Calculated properties

When O24 V8 Y7 in P1 is calculated with HSE06, the calculated energy band gap is 1.49 eV.
We ran HSE06 on Al1 Cu7 Ge3 Mn4 Se16 Sr1 in P1 and found that its calculated energy band gap is 1.38 eV.
When Ca1 Cu2 La2 Zn4 in Cmmm is calculated with PBEsol, the calculated energy band gap is 0.00 eV.
When ordered Na0.5Li0.5ScHf2S6 in C2/m is calculated with HSE06, the calculated energy band gap is 2.25 eV.
When Cl2 S3 Si2 in C2/m is calculated with HSE06, the calculated energy band gap is 4.62 eV.
When Cs1 Pt2 Sb1 in Pmmn is calculated with HSE06, the calculated energy band gap is 0.00 eV.
When Bi1 O3 V1 in R3c is calculated with HSE06, the calculated energy band gap is 2.25 eV.
We ran r2SCAN+rVV10 on F2 O4 Sn1 Te1 in Pbcn and found that its calculated energy band gap is 2.26 eV.
When C3 N3 Y2 Zr4 in P21/m is calculated with r2SCAN, the calculated energy band gap is 0.00 eV.
We ran HSE06 on ordered Cs2Hf0.5Ti0.5As2 in I222 and found that its calculated energy band gap is 1.03 eV.
We ran r2SCAN on La3Ge2Si in Cmcm and found that its calculated energy band gap is 0.00 eV.
When Lu2O3 (cubic, Ia-3) is measured, the band gap is 5.8 eV. When B-type lutetium oxide is calculated with an optimally tuned hybrid with spin-orbit coupling, the calculated energy band gap is 6.54 eV.